{"compound": "CrAs2Se6", "space_group": "R3, no. 146", "method": "HSE06 hybrid DFT", "magnetization M [μ_B/atom]": 0.26}
{"compound": "GaMnO3", "space_group": "P6_3/mmc, no. 194", "method": "HSE06 hybrid DFT", "magnetization M [μ_B/atom]": 0.80}